Computed values

Formula & Symmetry & System & Method & Remark & Result \\
\hline
(11$\bar{2}$0)-oriented In$_{2}$Mg$_{3}$Ni$_{2}$ surface & R$\bar{3}$m & 11.2 Å thick & HSE06 hybrid DFT & - & work function 4.19 eV \\
wolframite-type GaO$_{4}$Ta & P2/c & $\mathrm{Fe_{Ga}}$, substituted fraction x = 1/4 & r2SCAN meta-GGA & - & a 4.607 Å; cell length b 5.587 Å; c 4.975 Å; average nearest-neighbor distance at the 6-coordinate dopant site 2.018 Å; relative change in volume per atom 0.677 % \\
Ir$_{2}$Ta & Cmmm & - & MACE-MPA-0 (machine-learned potential) & - & E$_{f}$ -0.65 eV per atom \\
ordered HfSe$_{1.5}$Te$_{0.5}$ & P3m1 & neutral $\mathrm{Va_{Se}}$ (site 4 of 6), 36-atom supercell & r²SCAN+D3(BJ) & - & average outward relaxation of the first-neighbor shell around the defect 0.300 Å; maximum host-atom displacement 0.309 Å \\
ordered Sr$_{4}$As$_{0.5}$P$_{2.5}$ & I$\bar{4}$ & $\mathrm{Ca_{Sr}}$ (site 1 of 2), doped with 12.5% calcium & rev-vdW-DF2 & - & density of electronic states g(E) within roughly 0.4 eV on either side of the Fermi level 0.856 states/eV per atom \\
(010)-oriented BrCaI$_{2}$K surface & P2$_{1}$/m & 6.9 Å thick & HSE06 hybrid DFT & - & theoretical lowest direct band-gap energy E$_{dir}$ 4.462 eV \\
MnO$_{4}$Ti & I$\bar{4}$m2 & vanadium on the manganese site, substituted fraction x = 1/5 & r2SCAN meta-GGA & - & ΔE$_{sub}$ -2.33 eV \\
(100)-oriented CoCrRh$_{2}$ surface & I4/mmm & 5.6 Å thick & HSE06 hybrid DFT & - & density of electronic states g(E) within roughly 0.2 eV on either side of the Fermi level 0.560 states/eV per atom; spin polarisation in the vicinity of the Fermi level 33.00 %; maximum site-projected spin moment 3.717 Bohr magnetons \\
HfSnPtSe6 & Cm & - & rVV10 & - & E$_{f}$ -0.62 eV per atom \\
CoNi2 & - & (001) film, about 10 Å thick & DFT (PBEsol) & doubtful & spin polarisation in the vicinity of the Fermi level -73.60 % \\
Al$_{4}$CuRu$_{3}$ & P4/mmm & - & DFT-LDA & doubtful: it includes the strain energy of another functional's geometry & E$_{f}$ -0.59 eV per atom \\
Cu$_{2}$Sc$_{2}$Sn & P4/mbm & - & DFT (PBEsol) & - & bulk elastic modulus 99 GPa \\